Calculations on the (11-1) surface of Li3CaSbO5 (P-1) with r2SCAN meta-GGA yield an E_surf of 0.68 J m-2.